Mg4CdHgS6 (P2/m, monoclinic) was studied in DFT-PBEsol, where its bulk modulus B0 equals 79 GPa.
Within G0W0+BSE, Ga5H9 (I4mm, tetragonal) is found to have a median optical excitation energy of 6.572 eV.
Within hybrid DFT (HSE06), Cd2BiSbO6 (R-3) is found to have a calculated direct band gap of 3.094 eV and a median optical excitation energy of 7.774 eV.
Within DFT-PBEsol, TaTiCo6 (Pmm2, orthorhombic) is found to have a volume of 12 Å³ per atom.
TaAu5 (P4/mmm, tetragonal) (-0.75% uniaxial strain along [100]) was studied in DFT (LDA), where its N(E) within ~0.2 eV of EF equals 0.470 states/eV per atom, its E_strain equals 0.452 meV/atom and its longitudinal stress in uniaxial tension (+) or compression (−) equals -1.096 GPa.
Within DFT (LDA), a 2D form of cadmium(II) bromide (+2% uniaxial strain in its plane, at right angles to a shortest lattice vector) is found to have an IP of 7.4 eV.
AgFe2SbTe4 (Aem2) (+2.4% biaxial strain in the (001) plane) was studied in DFT (r2SCAN) (remark: doubtful: it relaxed to a cell whose proportions differ from the given one's by over 8%), where its N(E) within ~0.4 eV of EF equals 0.414 states/eV per atom, its DOS spin polarization near EF equals -3.00 %, its max. atomic spin moment ms equals 3.301 μB, its E_strain equals 3.339 meV/atom and its half-trace of the in-plane stress tensor (compression negative) equals 0.642 GPa.
Within hybrid DFT (HSE06), Sn3Te4 (R-3m) is found to have a N(E) within ~0.2 eV of EF of 0.181 states/eV per atom.